DFT results

formula & space group & case & functional & electron effective mass m* [m0] \\
\hline
K2SeBr6 & Fm-3m, No. 225 & - & DFT-r2SCAN & 0.36 \\
Mg2SnGeN4 & Pc, No. 7 & under biaxial strain of +2% in the (001) plane, other dimensions fixed & DFT-PBEsol & 0.18 \\
BaMg2P2 & P-3m1, No. 164 & under biaxial strain of +2.25% in the (0001) plane, other dimensions fixed & DFT-PBEsol & 0.38 \\
andalusite (Al2SiO5) & - & biaxial ε∥ = -0.75%, (001) plane & DFT-PBE & 0.44 \\